First-principles data

With r2SCAN meta-GGA, we obtain for orthorhombic MgLaB (space group Cmcm) an interband contribution to ε2 at 0.5 eV of 58, an interband contribution to ε2 at 0.75 eV of 36, an interband contribution to ε2 at 1 eV of 33, an interband contribution to ε2 at 1.25 eV of 28, an interband contribution to ε2 at 1.5 eV of 24 and an interband contribution to ε2 at 2 eV of 14. Calculations on tetragonal V3P2 (space group P4/m) with r2SCAN meta-GGA yield a formation energy from the elements of -0.9 eV atom⁻¹. Calculations on hexagonal AgKSe (space group P63/mmc) with HSE06 hybrid DFT yield a calculated bandgap energy of 1.1 eV. Calculations on cubic UKCs2Cl6 (space group Fm-3m) with r2SCAN+U shifted to the HSE06 gap yield a static refractive index n(0) of 1.64, an ε_inf of 2.70, a n at 589 nm of 1.68, a direct absorption onset at α = 1 μm⁻¹ of 2.94 eV, a calculated absorption edge offset above Eg of 0.29 eV and a direct absorption onset at α = 10 μm⁻¹ of 3.21 eV.